## an N dangling bond (backed by two Si) near the interface of Si3N4 on the polar faces of Al0.25Ga0.75N, 1.8 Å into the amorphous Si3N4 from interface 2, the N face, (000-1), of Al0.25Ga0.75N against Si3N4, total charge 0, reaction: among the atoms of N• + H2, a step that breaks N-H and N-H and forms N-Si, N-H and Si-H
r²SCAN results
remark: one path at one site in one model; the products have a lower arrangement; not checked against measurements
energy of the reaction-path end point relative to the neutral dangling bond and H2 at infinite separation: -0.21 eV

## a Si dangling bond (backed by three Si) near the interface of HfSiO4 on Si(001), 0.6 Å into the Si from interface 1, the upper (001) face of Si against HfSiO4, total charge 0, reaction: Si• + H2 → Si-H + H
RPBE results
remark: one path at one site in one model; the released atom ends up bonded, not free; the products have a lower arrangement; the same calculation in HSE06 missed its lab check
energy of the reaction-path end point relative to the neutral dangling bond and H2 at infinite separation: 1.46 eV

## a Ge dangling bond (backed by three Si) near the interface of SiO2 on relaxed Si0.75Ge0.25(001), 0.5 Å into the Si0.75Ge0.25 from interface 2, total charge 0, reaction: Ge• + H2 → Ge-H + H
r2SCAN+rVV10 results
remark: one path at one site in one model; the end was held apart, and is no minimum; the same calculation in HSE06 missed its lab check
energy of the reaction-path end point relative to the neutral dangling bond and H2 at infinite separation: 1.31 eV

## threefold-coordinated N with a dangling bond (bonded to three Ga) near the Si3N4/GaN(1-100) interface, 1.0 Å into the GaN from interface 2, total charge 0, reaction: N• + H2 → N-H + H
LC-ωPBE results
remark: one path at one site in one model; not checked against measurements
energy of the reaction-path end point relative to the neutral dangling bond and H2 at infinite separation: -0.16 eV
reaction energy for infinitely separated reactants and products: -0.29 eV

## near-interface Si dangling bond with three Si back-bonds at SiO2/Si(001) in model 3, 0.8 Å into the Si from interface 2, total charge 0, reaction: Si• + H2 → Si-H + H
r2SCAN+rVV10 results
remark: one path at one site in one model; the end was held apart, and is no minimum; the same calculation in HSE06 missed its lab check
energy of the reaction-path end point relative to the neutral dangling bond and H2 at infinite separation: 1.23 eV

## a C dangling bond (backed by three Si) near the interface of SiO2 on the polar faces of 4H-SiC, 0.8 Å into the 4H-SiC from interface 2, the C face, (000-1), of 4H-SiC against SiO2, total charge 0, reaction: C• + H2 → C-H + H
LC-ωPBE results
remark: one path at one site in one model; the products have a lower arrangement; the same calculation in HSE06 missed its lab check
energy of the reaction-path end point relative to the neutral dangling bond and H2 at infinite separation: 0.36 eV

## N3≡Ga• dangling bond near the HfO2/GaN(0001) interface, 0.7 Å into the GaN from interface 1, the Ga face, (0001), of GaN against HfO2, total charge 0, reaction: Ga• + H2 → Ga-H + H
RPBE results
remark: one path at one site in one model; the end was held apart, and is no minimum; the released atom ends up bonded, not free; not checked against measurements
energy of the reaction-path end point relative to the neutral dangling bond and H2 at infinite separation: 1.56 eV

## an As dangling bond (backed by one As, one Ga and one In) near the interface of Al2O3 on As-terminated In0.5Ga0.5As(001), 1.4 Å into the In0.5Ga0.5As from interface 2, the lower As-terminated (001) face of In0.5Ga0.5As against Al2O3, total charge 0, reaction: As• + H2 → As-H + H
HISS results
remark: one path at one site in one model; the dangling bond's spin starts on another atom; the released atom ends up bonded, not free; the end is hardly a minimum; not checked against measurements
energy of the reaction-path end point relative to the neutral dangling bond and H2 at infinite separation: 0.33 eV

## N dangling bond (backed by two Si) near the interface of Si3N4 on Si(001), 3.3 Å into the amorphous Si3N4 from interface 1, total charge 0, reaction: N• + H2 → N-H + H
HISS results
remark: one path at one site in one model; the bonds that change differ from those named; an end point may not be fully relaxed; the path dips below its end; not checked against measurements
energy of the reaction-path end point relative to the neutral dangling bond and H2 at infinite separation: 0.08 eV

## threefold-coordinated N with a dangling bond (bonded to three Al) near the Al2O3/Al0.25Ga0.75N(0001) interface, 1.1 Å into the Al0.25Ga0.75N from interface 2, the N face, (000-1), of Al0.25Ga0.75N against Al2O3, total charge 0, reaction: N• + H2 → N-H + H
r²SCAN results
remark: one path at one site in one model; the H2 is bound to the site; the released atom ends up bonded, not free; not checked against measurements
energy of the reaction-path end point relative to the neutral dangling bond and H2 at infinite separation: -0.15 eV
reaction energy for infinitely separated reactants and products: -0.11 eV

## Ge_2O≡Ge dangling bond near the Ge(001)/Al2O3 interface, 0.3 Å into the Ge from interface 2, the lower (001) face of Ge against Al2O3, total charge 0, reaction: Ge• + H2 → Ge-H + H
HSE results
remark: one path at one site in one model; the released atom ends up bonded, not free; an end point may not be fully relaxed; not checked against measurements
energy of the reaction-path end point relative to the neutral dangling bond and H2 at infinite separation: 0.59 eV
reaction energy for infinitely separated reactants and products: 1.65 eV

## unsaturated Si bond (backing atoms Ge, Ge, Si) in the vicinity of the boundary between HfO2/SiO2 and Si0.75Ge0.25(001) constrained to the Si in-plane lattice parameter, 0.6 Å into the Si0.75Ge0.25 from interface 4, the lower (001) face of Si0.75Ge0.25 against SiO2, total charge 0, reaction: Si• + H2 → Si-H + H
RPBE results
remark: one path at one site in one model; the released atom ends up bonded, not free; an end point may not be fully relaxed; the path dips below its end; the same calculation in HSE06 missed its lab check
energy of the reaction-path end point relative to the neutral dangling bond and H2 at infinite separation: 1.19 eV

## threefold-coordinated N with a dangling bond (bonded to three Ga) near the Al2SiO5/GaN(0001) interface, 1.1 Å into the GaN from interface 2, the N face, (000-1), of GaN against Al2SiO5, total charge 0, reaction: N• + H2 → N-H + H
RPBE results
remark: one path at one site in one model; the released atom ends up bonded, not free; not checked against measurements
energy of the reaction-path end point relative to the neutral dangling bond and H2 at infinite separation: 0.47 eV
reaction energy for infinitely separated reactants and products: 0.00 eV